splitting of the silicon–hydrogen bond of Si(GeH<sub>3</sub>)<sub>2</sub>(SiH<sub>3</sub>)–H (a cluster mimicking SiGe) by the OH⁻ anion in water, explicit solvation by 3 further H2O, 1 mol dm⁻³ etchant, by an associative mechanism
functional: LC-ωPBE-D3(BJ)/SMD//B3LYP-D4
remark: this method missed its lab check; the change with temperature is unreliable
log10 of the Eyring rate constant per bond (s⁻¹) at 80 °C and 1 M etchant: -1.8

aqueous [Fe(CN)(H2O)5]²⁺, octahedral, sextet, ligand bound by 1 C; ligand, in any protonation state: cyanide
functional: ωB97M-V/SMD//B3LYP-D4 with no outer waters
orbital energy of the HOMO: -11.624 eV
lowest unoccupied MO energy (orbital may be spatially diffuse): -2.527 eV
solvation energy from a continuum solvent model: -1030.6 kJ/mol
dipole moment in the center-of-mass frame: 15.46 D

the gas-phase ion-pair formation e⁻ + ZrCl2(OMe) → ZrCl2⁻ + OCH3⁺ (rearranged) + e⁻
functional: CCSD(T)//ωB97X-D3(BJ)
remark: not checked against measurements
thermochemical reaction threshold ΔE(0 K): 10.97 eV

a-InGaZnO<sub>4</sub> (low density, 4.75 g/cc), O atom (bonded to 4 In; 3.76 Å from the defect) at an O vacancy (charge +2; the missing O was bonded to 1 In, 1 Ga and 1 Zn; nearest metals In at 2.3 Å, Zn at 2.4 Å, Ga at 2.7 Å, Zn at 2.9 Å and Zn at 3.5 Å)
functional: r2SCAN
remark: such values missed their lab check; a learned potential made the glass; includes a lasting rearrangement of the glass; the sign means little, as η is near 1
electric quadrupole coupling constant C_Q of the O-17 nucleus: 2.59 MHz
electric field gradient asymmetry parameter: 0.96

hcp strontium (P6<sub>3</sub>/mmc), r2SCAN-optimized geometry
functional: LAK + Boltzmann transport with a constant mean free path
remark: the same calculation in r2SCAN missed its lab check
Hall carrier concentration n<sub>H</sub> at 295 K (from the magnitude of the mean R<sub>H</sub>): 0.586 ×10²² cm⁻³
ratio of Hall mobility to mean free path (in nm) at 295 K: 3.63 cm² V⁻¹ s⁻¹

surface reaction CH<sub>2</sub>CCH_ads → CH<sub>2</sub>C_ads + CH_ads at the Al/Sc-terminated (111) surface of Al<sub>3</sub>Sc
functional: RPBE//rev-vdW-DF2
remark: not checked against measurements
energy change of the surface reaction, each species adsorbed on its own: 0.33 eV

gas-phase oxidative addition Pt(CH3)2(cod) + NH3 → PtH(CH3)2(NH2)(cod), cod: 1,5-cyclooctadiene
functional: PW6B95-D3(BJ)//ωB97X-D3(BJ)
remark: the same calculation in ωB97M-V missed its lab check on transition metals' reaction enthalpies; the path may end in a higher isomer of the product
reaction enthalpy ΔH<sub>r</sub> (298 K): 136.4 kJ/mol

a 2-atom Pd cluster on Co(0001), lowest form found, unreacted with the surface
functional: r2SCAN+rVV10
remark: this method missed its lab check
average adatom–adatom binding energy per atom of the cluster, isolated-adatom reference (positive = attractive): 0.16 eV
binding energy of one atom to the rest of the adsorbed cluster, relative to an isolated adatom (positive if bound): 0.32 eV
E<sub>b</sub>/n relative to isolated gas-phase atoms (positive = bound): 4.05 eV

gas-phase dissociative electron attachment e⁻ + RhMeCl → RhMe⁻ + Cl
functional: r2SCAN-D4//ωB97X-D3(BJ)
remark: not checked against measurements
thermochemical reaction threshold ΔE(0 K): 2.53 eV

Si(110) with adsorbed H covering the rest of the surface, band of the Ge-H stretch of GeH bonded to Ge and two Si (one mode per cell) at the reacting site before the step GeH3* → GeH* + H2(g) (at two bonded surface atoms (Ge-GeH3 and Ge-H)), 1.3 nm² supercell
functional: rev-vdW-DF2
mean length of the bonds involved in the stretch: 1.556 angstrom

dissociation of adsorbed Hf(NH<sub>2</sub>)Cl<sub>3</sub> into adsorbed Hf(NH)Cl<sub>3</sub> and H on the Hf/N-terminated HfN(100) surface
functional: harmonic transition-state theory on optB88-vdW//rev-vdW-DF2
remark: the same calculation in rev-vdW-DF2 missed its lab check on barriers; the program warned about an electronic state
base-10 logarithm of the forward reaction rate constant in s⁻¹ at 200 °C: 0.1
base-10 logarithm of the forward reaction rate constant in s⁻¹ at 300 °C: 2.4
base-10 logarithm of the forward reaction rate constant in s⁻¹ at 400 °C: 4.0
log₁₀(k_−1/s⁻¹), reverse step, per site with θ = 1 for each reacting adsorbate, T = 300 °C: -2.7

gas-phase ion-pair production with cation rearrangement (e⁻ + AlCl₂(OCH₂CF₃) → AlCl(OCH₂CF₃)⁺ + Cl⁻ + e⁻)
functional: r2SCAN-D4//ωB97X-D3(BJ)
remark: not checked against measurements
thermochemical reaction threshold ΔE(0 K): 8.12 eV